* amorphous InGaZnO4, O atom (of a hydroxyl; neighbours Ga at 1.92 Å (which has 4 O), In at 2.21 Å (6 O), Zn at 2.29 Å (5 O); H at 0.982 Å; 0.98 Å from the defect) at interstitial H (charge +1; as a hydroxyl; nearest metals Zn at 2.2 Å, Ga at 2.3 Å, In at 2.4 Å, In at 2.6 Å and Zn at 2.7 Å): LAK ΔSCF on r2SCAN geometries (remark: a learned potential made the glass; without the cell's charged background, about 0.2 eV higher per unit of positive charge) core-level O 1s binding-energy shift (relative to its element's mean in the defect-free film) 2.06 eV